N occupying the oxygen site in amorphous 1:4:1 In-Ga-Zn oxide, averaged across sites; HISS (remark: a learned potential made the glass; not checked against measurements, and a related check on crystals missed); reaction energy of filling the O vacancy (negative if favourable) (from ½N2, charge 0 when empty and -1 when filled, Fermi level at the conduction band minimum) -0.87 eV; reaction energy of filling the O vacancy (negative if favourable) (from ½N2, charge +2 when empty and -1 when filled, Fermi level at the conduction band minimum) -2.07 eV
Cl on O's site in amorphous In-Ga oxide (In:Ga = 3:1), at an O site originally bonded to Ga at 1.84 Å, Ga at 1.98 Å, In at 2.24 Å, In at 2.43 Å; HSE06 (relaxed in HSE06) (remark: a learned potential made the glass; not checked against measurements; one site in one model; includes a lasting rearrangement of the glass); reaction energy of filling the O vacancy (negative if favourable) (from ½Cl2, charge +2 when empty and +1 when filled, Fermi level at the conduction band minimum) -0.91 eV
N on O's site in amorphous In-Ga-Zn oxide (In:Ga:Zn = 1:3:2), at an O site originally bonded to Ga at 1.85 Å, In at 2.06 Å, In at 2.12 Å, Zn at 2.47 Å; HISS (remark: a learned potential made the glass; not checked against measurements, and a related check on crystals missed; one site in one model); reaction energy of filling the O vacancy (negative if favourable) (from ½N2, charge 0 when empty and -1 when filled, Fermi level at the conduction band minimum) -0.31 eV; reaction energy of filling the O vacancy (negative if favourable) (from ½N2, charge +2 when empty and -1 when filled, Fermi level at the conduction band minimum) -2.33 eV
one F atom replacing one O atom in a-InGaZnO4 cooled at a rate of 270 K ps⁻¹, in place of an O atom that was bonded to two Ga (1.90, 2.04 Å) and two In (2.12, 2.30 Å); HSE06 (relaxed in HSE06) (remark: a learned potential made the glass; not checked against measurements; one site in one model); reaction energy of filling the O vacancy (negative if favourable) (from ½F2, charge 0 when empty and +1 when filled, Fermi level at the conduction band minimum) -4.57 eV; reaction energy of filling the O vacancy (negative if favourable) (from ½F2, charge +2 when empty and +1 when filled, Fermi level at the conduction band minimum) -3.53 eV
F occupying the oxygen site in amorphous 5:1:6 In-Ga-Zn oxide, O site with Ga–O = 1.84 Å and In–O = 2.06, 2.16 Å before defect formation; DD-PBE0 (remark: a learned potential made the glass; not checked against measurements; one site in one model; includes a lasting rearrangement of the glass); reaction energy of filling the O vacancy (negative if favourable) (from ½F2, charge 0 when empty and +1 when filled, Fermi level at the conduction band minimum) -3.22 eV; reaction energy of filling the O vacancy (negative if favourable) (from ½F2, charge +2 when empty and +1 when filled, Fermi level at the conduction band minimum) -4.60 eV
F on O's site in amorphous In-Ga oxide (In:Ga = 1:5), at an O site originally bonded to Ga at 1.87 Å, Ga at 1.91 Å, Ga at 1.92 Å; DD-PBE0 (remark: a learned potential made the glass; not checked against measurements; one site in one model; includes a lasting rearrangement of the glass); reaction energy of filling the O vacancy (negative if favourable) (from ½F2, charge 0 when empty and +1 when filled, Fermi level at the conduction band minimum) -3.95 eV; reaction energy of filling the O vacancy (negative if favourable) (from ½F2, charge +2 when empty and +1 when filled, Fermi level at the conduction band minimum) -4.59 eV
F on O's site in amorphous In-Ga-Zn oxide (In:Ga:Zn = 3:2:1), at an O site originally bonded to Ga at 1.84 Å, In at 2.08 Å, In at 2.11 Å; hybrid DFT (HSE06) (remark: a learned potential made the glass; not checked against measurements; one site in one model); reaction energy of filling the O vacancy (negative if favourable) (from ½F2, charge 0 when empty and +1 when filled, Fermi level at the conduction band minimum) -4.56 eV; reaction energy of filling the O vacancy (negative if favourable) (from ½F2, charge +2 when empty and +1 when filled, Fermi level at the conduction band minimum) -3.93 eV
amorphous gallium zinc oxide (1:5 Ga:Zn) with one O replaced by N, O site, originally CN = 3 with r(O–Ga) = 1.80, 1.82 Å and r(O–Zn) = 1.96 Å; DD-PBE0 (remark: a learned potential made the glass; not checked against measurements, and a related check on crystals missed; one site in one model); reaction energy of filling the O vacancy (negative if favourable) (from ½N2, charge 0 when empty and -1 when filled, Fermi level at the conduction band minimum) -0.12 eV; reaction energy of filling the O vacancy (negative if favourable) (from ½N2, charge +2 when empty and -1 when filled, Fermi level at the conduction band minimum) -2.69 eV
Cl on O's site in amorphous In-Ga-Zn oxide (In:Ga:Zn = 2:1:2), at an O site originally bonded to Zn at 1.98 Å, In at 2.08 Å, In at 2.09 Å; hybrid DFT (HSE06) (remark: a learned potential made the glass; not checked against measurements; one site in one model); reaction energy of filling the O vacancy (negative if favourable) (from ½Cl2, charge 0 when empty and +1 when filled, Fermi level at the conduction band minimum) -1.93 eV; reaction energy of filling the O vacancy (negative if favourable) (from ½Cl2, charge +2 when empty and +1 when filled, Fermi level at the conduction band minimum) -1.73 eV
Cl on O's site in amorphous In-Zn oxide (In:Zn = 1:5), at an O site originally bonded to Zn at 1.96 Å, Zn at 1.99 Å, Zn at 2.01 Å, Zn at 2.09 Å; hybrid DFT (HSE06) (remark: a learned potential made the glass; not checked against measurements; one site in one model); reaction energy of filling the O vacancy (negative if favourable) (from ½Cl2, charge 0 when empty and +1 when filled, Fermi level at the conduction band minimum) -1.84 eV; reaction energy of filling the O vacancy (negative if favourable) (from ½Cl2, charge +2 when empty and +1 when filled, Fermi level at the conduction band minimum) -1.24 eV
N occupying the oxygen site in amorphous 10:1:1 In-Ga-Zn oxide, O site originally coordinated by Ga (1.86 Å) and three In (2.18, 2.24 and 2.28 Å); HISS (remark: a learned potential made the glass; not checked against measurements, and a related check on crystals missed; one site in one model); reaction energy of filling the O vacancy (negative if favourable) (from ½N2, charge 0 when empty and -1 when filled, Fermi level at the conduction band minimum) -0.68 eV; reaction energy of filling the O vacancy (negative if favourable) (from ½N2, charge +2 when empty and -1 when filled, Fermi level at the conduction band minimum) -0.88 eV
Cl on O's site in amorphous In-Ga-Zn oxide (In:Ga:Zn = 2:3:1), at an O site originally bonded to Ga at 1.84 Å, Ga at 1.87 Å, In at 2.07 Å; hybrid DFT (HSE06) (remark: a learned potential made the glass; not checked against measurements; one site in one model); reaction energy of filling the O vacancy (negative if favourable) (from ½Cl2, charge 0 when empty and +1 when filled, Fermi level at the conduction band minimum) -0.81 eV; reaction energy of filling the O vacancy (negative if favourable) (from ½Cl2, charge +2 when empty and +1 when filled, Fermi level at the conduction band minimum) -2.40 eV
N occupying the oxygen site in amorphous 3:1:1 In-Ga-Zn oxide, O site with Zn–O = 1.91 Å and In–O = 2.02, 2.03 Å before defect formation; HISS (remark: a learned potential made the glass; not checked against measurements, and a related check on crystals missed; one site in one model); reaction energy of filling the O vacancy (negative if favourable) (from ½N2, charge 0 when empty and -1 when filled, Fermi level at the conduction band minimum) 0.74 eV
N on O's site in amorphous In-Zn oxide (In:Zn = 5:1), at an O site originally bonded to In at 2.04 Å, In at 2.11 Å, In at 2.15 Å; hybrid DFT (HSE06) (remark: a learned potential made the glass; not checked against measurements, and a related check on crystals missed; one site in one model); reaction energy of filling the O vacancy (negative if favourable) (from ½N2, charge 0 when empty and -1 when filled, Fermi level at the conduction band minimum) 1.24 eV; reaction energy of filling the O vacancy (negative if favourable) (from ½N2, charge +2 when empty and -1 when filled, Fermi level at the conduction band minimum) 1.80 eV
N occupying the oxygen site in amorphous 2:1:1 In-Ga-Zn oxide, O site, originally CN = 3 with r(O–Ga) = 1.86, 1.90 Å and r(O–In) = 2.05 Å; hybrid DFT (HSE06) (remark: a learned potential made the glass; not checked against measurements, and a related check on crystals missed; one site in one model); reaction energy of filling the O vacancy (negative if favourable) (from ½N2, charge 0 when empty and -1 when filled, Fermi level at the conduction band minimum) 0.80 eV; reaction energy of filling the O vacancy (negative if favourable) (from ½N2, charge +2 when empty and -1 when filled, Fermi level at the conduction band minimum) 0.84 eV
amorphous indium zinc oxide (2:1 In:Zn) with one O replaced by Cl, in place of an O atom that was bonded to two Zn (1.96, 2.04 Å) and two In (2.13, 2.20 Å); HSE06 (relaxed in HSE06) (remark: a learned potential made the glass; not checked against measurements; one site in one model); reaction energy of filling the O vacancy (negative if favourable) (from ½Cl2, charge 0 when empty and +1 when filled, Fermi level at the conduction band minimum) -1.80 eV
amorphous indium zinc oxide (1:1 In:Zn) with one O replaced by F, at an O site with original In–O bond lengths of 2.10, 2.14, 2.17 and 2.18 Å; DD-PBE0 (remark: a learned potential made the glass; not checked against measurements; one site in one model); reaction energy of filling the O vacancy (negative if favourable) (from ½F2, charge 0 when empty and +1 when filled, Fermi level at the conduction band minimum) -4.11 eV; reaction energy of filling the O vacancy (negative if favourable) (from ½F2, charge +2 when empty and +1 when filled, Fermi level at the conduction band minimum) -4.02 eV
N occupying the oxygen site in a-Ga2O3, on a threefold-coordinated O site with Ga neighbors at 1.86, 1.89 and 1.96 Å in the pristine host; HSE06 (relaxed in HSE06) (remark: a learned potential made the glass; not checked against measurements, and a related check on crystals missed; one site in one model); reaction energy of filling the O vacancy (negative if favourable) (from ½N2, charge 0 when empty and -1 when filled, Fermi level at the conduction band minimum) -1.32 eV
N on O's site in amorphous In-Ga-Zn oxide (In:Ga:Zn = 1:2:1), at an O site originally bonded to Ga at 1.85 Å, Zn at 1.94 Å, In at 2.27 Å; HSE06 (relaxed in HSE06) (remark: a learned potential made the glass; not checked against measurements, and a related check on crystals missed; one site in one model); reaction energy of filling the O vacancy (negative if favourable) (from ½N2, charge 0 when empty and -1 when filled, Fermi level at the conduction band minimum) 0.35 eV; reaction energy of filling the O vacancy (negative if favourable) (from ½N2, charge +2 when empty and -1 when filled, Fermi level at the conduction band minimum) -0.88 eV
amorphous indium zinc oxide (1:3 In:Zn) with one O replaced by Cl, O site originally coordinated by Zn (2.02 Å) and three In (2.11, 2.11 and 2.45 Å); HSE06 (relaxed in HSE06) (remark: a learned potential made the glass; not checked against measurements; one site in one model); reaction energy of filling the O vacancy (negative if favourable) (from ½Cl2, charge 0 when empty and +1 when filled, Fermi level at the conduction band minimum) -1.45 eV; reaction energy of filling the O vacancy (negative if favourable) (from ½Cl2, charge +2 when empty and +1 when filled, Fermi level at the conduction band minimum) -0.58 eV
Cl occupying the oxygen site in amorphous 4:1:1 In-Ga-Zn oxide, O site, defect-free cell: d(O–Ga) = 2.00 Å, d(O–Zn) = 2.07 Å, d(O–In) = 2.27, 2.30 Å; hybrid DFT (HSE06) (remark: a learned potential made the glass; not checked against measurements; one site in one model; includes a lasting rearrangement of the glass); reaction energy of filling the O vacancy (negative if favourable) (from ½Cl2, charge +2 when empty and +1 when filled, Fermi level at the conduction band minimum) -0.90 eV
Cl occupying the oxygen site in a-In2O3, at an O site with original In–O bond lengths of 2.12, 2.15, 2.17 and 2.47 Å; hybrid DFT (HSE06) (remark: a learned potential made the glass; not checked against measurements; one site in one model); reaction energy of filling the O vacancy (negative if favourable) (from ½Cl2, charge 0 when empty and +1 when filled, Fermi level at the conduction band minimum) -2.05 eV; reaction energy of filling the O vacancy (negative if favourable) (from ½Cl2, charge +2 when empty and +1 when filled, Fermi level at the conduction band minimum) -1.27 eV
Cl occupying the oxygen site in amorphous 1:1:4 In-Ga-Zn oxide, in place of an O atom that was bonded to two Zn (1.97, 1.97 Å) and two In (2.08, 2.48 Å); HSE06 (relaxed in HSE06) (remark: a learned potential made the glass; not checked against measurements; one site in one model; includes a lasting rearrangement of the glass); reaction energy of filling the O vacancy (negative if favourable) (from ½Cl2, charge 0 when empty and +1 when filled, Fermi level at the conduction band minimum) -1.73 eV; reaction energy of filling the O vacancy (negative if favourable) (from ½Cl2, charge +2 when empty and +1 when filled, Fermi level at the conduction band minimum) -2.11 eV
amorphous gallium zinc oxide (2:1 Ga:Zn) with one O replaced by N, O site, originally CN = 3 with r(O–Ga) = 1.84, 1.88 Å and r(O–Zn) = 1.96 Å; HSE06 (relaxed in HSE06) (remark: a learned potential made the glass; not checked against measurements, and a related check on crystals missed; one site in one model); reaction energy of filling the O vacancy (negative if favourable) (from ½N2, charge 0 when empty and -1 when filled, Fermi level at the conduction band minimum) -0.75 eV; reaction energy of filling the O vacancy (negative if favourable) (from ½N2, charge +2 when empty and -1 when filled, Fermi level at the conduction band minimum) -2.00 eV
amorphous indium gallium oxide (1:2 In:Ga) with one O replaced by Cl, O site with Ga–O = 1.82 Å and In–O = 2.10, 2.21 Å before defect formation; DD-PBE0 (remark: a learned potential made the glass; not checked against measurements; one site in one model); reaction energy of filling the O vacancy (negative if favourable) (from ½Cl2, charge 0 when empty and +1 when filled, Fermi level at the conduction band minimum) -1.60 eV; reaction energy of filling the O vacancy (negative if favourable) (from ½Cl2, charge +2 when empty and +1 when filled, Fermi level at the conduction band minimum) -3.10 eV
F occupying the oxygen site in amorphous 5:1:3 In-Ga-Zn oxide, averaged across sites; DFT (r2SCAN) (remark: a learned potential made the glass; not checked against measurements; the sites that gave a value needn't be typical); reaction energy of filling the O vacancy (negative if favourable) (from ½F2, charge 0 when empty and +1 when filled, Fermi level at the conduction band minimum) -5.08 eV; reaction energy of filling the O vacancy (negative if favourable) (from ½F2, charge +2 when empty and +1 when filled, Fermi level at the conduction band minimum) -4.10 eV
amorphous indium gallium oxide (2:1 In:Ga) with one O replaced by N, at an O site with original In–O bond lengths of 2.12, 2.15, 2.24 and 2.26 Å; HSE06 (relaxed in HSE06) (remark: a learned potential made the glass; not checked against measurements, and a related check on crystals missed; one site in one model); reaction energy of filling the O vacancy (negative if favourable) (from ½N2, charge 0 when empty and -1 when filled, Fermi level at the conduction band minimum) 0.22 eV; reaction energy of filling the O vacancy (negative if favourable) (from ½N2, charge +2 when empty and -1 when filled, Fermi level at the conduction band minimum) 0.29 eV
Cl on O's site in amorphous In-Ga-Zn oxide (In:Ga:Zn = 1:1:2), at an O site originally bonded to In at 2.04 Å, Zn at 2.07 Å, Zn at 2.10 Å, In at 2.17 Å; DD-PBE0 (remark: a learned potential made the glass; not checked against measurements; one site in one model; includes a lasting rearrangement of the glass); reaction energy of filling the O vacancy (negative if favourable) (from ½Cl2, charge 0 when empty and +1 when filled, Fermi level at the conduction band minimum) -1.56 eV; reaction energy of filling the O vacancy (negative if favourable) (from ½Cl2, charge +2 when empty and +1 when filled, Fermi level at the conduction band minimum) -3.73 eV
N occupying the oxygen site in amorphous 4:2:3 In-Ga-Zn oxide, O site with Ga–O = 1.85 Å and In–O = 2.09, 2.14 Å before defect formation; HISS (remark: a learned potential made the glass; not checked against measurements, and a related check on crystals missed; one site in one model; includes a lasting rearrangement of the glass); reaction energy of filling the O vacancy (negative if favourable) (from ½N2, charge 0 when empty and -1 when filled, Fermi level at the conduction band minimum) 0.23 eV; reaction energy of filling the O vacancy (negative if favourable) (from ½N2, charge +2 when empty and -1 when filled, Fermi level at the conduction band minimum) -0.43 eV
amorphous indium gallium oxide (1:1 In:Ga) with one O replaced by N, O site, originally CN = 3 with r(O–Ga) = 1.88, 1.93 Å and r(O–In) = 2.17 Å; HSE06 (relaxed in HSE06) (remark: a learned potential made the glass; not checked against measurements, and a related check on crystals missed; one site in one model); reaction energy of filling the O vacancy (negative if favourable) (from ½N2, charge 0 when empty and -1 when filled, Fermi level at the conduction band minimum) 0.27 eV; reaction energy of filling the O vacancy (negative if favourable) (from ½N2, charge +2 when empty and -1 when filled, Fermi level at the conduction band minimum) 0.90 eV
F occupying the oxygen site in amorphous 1:3:6 In-Ga-Zn oxide, at an O site with original Zn–O bond lengths of 1.97, 1.97, 1.98 and 2.07 Å; DD-PBE0 (remark: a learned potential made the glass; not checked against measurements; one site in one model); reaction energy of filling the O vacancy (negative if favourable) (from ½F2, charge 0 when empty and +1 when filled, Fermi level at the conduction band minimum) -3.94 eV; reaction energy of filling the O vacancy (negative if favourable) (from ½F2, charge +2 when empty and +1 when filled, Fermi level at the conduction band minimum) -5.38 eV
amorphous indium zinc oxide (1:2 In:Zn) with one O replaced by N, at an O site with original Zn–O bond lengths of 1.88, 1.92, 1.94 and 2.12 Å; DFT (r2SCAN) (remark: a learned potential made the glass; not checked against measurements, and a related check on crystals missed; one site in one model; in a larger cell the conduction band may take its electrons); reaction energy of filling the O vacancy (negative if favourable) (from ½N2, charge 0 when empty and -1 when filled, Fermi level at the conduction band minimum) 1.10 eV; reaction energy of filling the O vacancy (negative if favourable) (from ½N2, charge +2 when empty and -1 when filled, Fermi level at the conduction band minimum) 2.16 eV